We ran r2SCAN+rVV10//rev-vdW-DF2 on the elementary step CH<sub>2</sub>CH* + O* → C<sub>2</sub>H<sub>2</sub>* + OH* on Ru(10-11) (remark: the same calculation in rev-vdW-DF2 missed its lab check) and found that its activation energy relative to the separately adsorbed reactants is 0.95 eV.
We ran rev-vdW-DF2 on the reaction HCOOH* + F* → HCOO* + HF* on Mo(110) precovered with 7.1 F per nm² (1.12 nm² cell) (remark: this method missed its lab check on clean surfaces' barriers; the layer rearranges into a higher form than its reference, and a lower one may exist) and found that its activation energy relative to the separately adsorbed reactants is 0.40 eV and its change in apparent activation energy relative to the clean surface, both measured from the gas phase is 0.68 eV.